Simulation summary

Crystal & Symmetry & Case & Method & Remark & Total spin moment per cell [Bohr magnetons] & Maximum site-projected spin moment [Bohr magnetons] \\
\hline
RbNaMg₂Bi₂ intermetallic & P4mm, tetragonal & neutral V_{Mg}, cell size N_atoms = 24 & HSE06 & doubtful: a missing or small moment may come from starting with too little spin, or none & 0.000 & 0.000 \\